Computed values

CaMgCu$_4$Si$_2$Se$_6$Te$_2$ (space group Cm, monoclinic) | LC-ωPBE (remark: doubtful: it includes the strain energy of another functional's geometry) | formation energy referenced to the Cm phases of MgCu$_2$SiSe$_3$Te and CaCu$_2$SiSe$_3$Te: 16.71 meV/atom